DFT results

Formula, Space group, System, Theory, Result, lab value
Mo₃In intermetallic, Pm3̄n, -, r²SCAN, density 10.14 g cm⁻³; nearest-neighbor distance averaged over all atoms 2.620 Å; a 5.091 Å; mean distance between the indium site and the 12 closest atoms 2.846 Å, -
Zn₃SSe₂, Imm2, -, r²SCAN, density 4.941 g cm⁻³; nearest-neighbor distance averaged over all atoms 2.375 Å; a 3.941 Å; cell parameter along the b axis 11.82 Å; lattice parameter c 5.569 Å; mean distance between the zinc site and the 4 closest atoms 2.414 Å, -
indium aluminum gallium antimonide (In₂AlGa₃Sb₆), P1, -, r²SCAN, density 5.353 g cm⁻³; nearest-neighbor distance averaged over all atoms 2.684 Å; a 7.682 Å; cell parameter along the b axis 7.686 Å; lattice parameter c 7.692 Å; mean distance between the antimony site and the 4 closest atoms 2.720 Å, -
TaLi₃SSe₃, R3m, -, r²SCAN, density 3.255 g cm⁻³; nearest-neighbor distance averaged over all atoms 2.401 Å; a 8.671 Å; lattice parameter c 11.06 Å; mean distance between the lithium site and the 4 closest atoms 2.603 Å, -
Ge₃Sb₂S₆, R3m, -, r2SCAN+rVV10, density 4.430 g cm⁻³; nearest-neighbor distance averaged over all atoms 2.579 Å; a 3.750 Å; lattice parameter c 60.37 Å; mean distance between the antimony site and the 6 closest atoms 2.763 Å, -
FrPdO2, Cmcm, -, r²SCAN, density 5.937 g cm⁻³; nearest-neighbor distance averaged over all atoms 2.232 Å; a 5.444 Å; cell parameter along the b axis 12.55 Å; lattice parameter c 5.921 Å; mean bond length at the Pd site for 4-fold coordination 1.959 Å, -
TaNb₃Pt intermetallic, Cm, -, r²SCAN, density 12.60 g cm⁻³; nearest-neighbor distance averaged over all atoms 2.749 Å; a 13.33 Å; cell parameter along the b axis 4.682 Å; lattice parameter c 2.784 Å; interaxial angle β in the conventional cell 96.68 deg, -
Ta₄Mo₃Pt intermetallic, Pmmm, -, r²SCAN, density 15.07 g cm⁻³; nearest-neighbor distance averaged over all atoms 2.746 Å; a 3.258 Å; cell parameter along the b axis 4.537 Å; lattice parameter c 8.994 Å; mean bond length at the Ta site for 8-fold coordination 2.785 Å, -
zinc-blende CuO, -, +1.2% uniaxial strain along [110], r²SCAN, density 5.936 g cm⁻³; nearest-neighbor distance averaged over all atoms 1.933 Å; shortest Cu nearest-neighbour distance 1.933 Å; distance from copper to the furthest atom in its first coordination sphere 1.934 Å; strain averaged over the two transverse directions -0.548 %, unstrained CuO (C2/c): density = 6.4 g/cm³ (293 to 298 K)
Rh₃Ir intermetallic, Pm3̄m, -, r²SCAN, density 15.04 g cm⁻³; nearest-neighbor distance averaged over all atoms 2.694 Å; a 3.810 Å; mean distance between the iridium site and the 12 closest atoms 2.694 Å, -
ordered CdS₀.₇₅Se₀.₂₅, Pmm2, -, r²SCAN, density 4.948 g cm⁻³; nearest-neighbor distance averaged over all atoms 2.558 Å; a 4.202 Å; cell parameter along the b axis 8.409 Å; lattice parameter c 5.934 Å; mean distance between the cadmium site and the 4 closest atoms 2.573 Å, -
In₃Si₂Bi₂, C2/m, -, GGA-PBEsol, density 7.426 g cm⁻³; nearest-neighbor distance averaged over all atoms 2.699 Å; a 18.17 Å; cell parameter along the b axis 4.024 Å; lattice parameter c 5.010 Å; interaxial angle β in the conventional cell 92.05 deg, -